crystal  symmetry  method  result
monoclinic Ti4Nb2C3As3  C2/c  r²SCAN  Ti 3d contribution to N(E_F) in states per eV per Ti atom 0.63; Nb 4d contribution to N(E_F) in states per eV per Nb atom 0.54; C 2p contribution to N(E_F) in states per eV per C atom 0.076; As 4s contribution to N(E_F) in states per eV per As atom 0.013; As 4p contribution to N(E_F) in states per eV per As atom 0.22
hexagonal BaAt2  P-62m  r²SCAN+rVV10  nearest-neighbour bond length d(Ba–At) 3.55 Å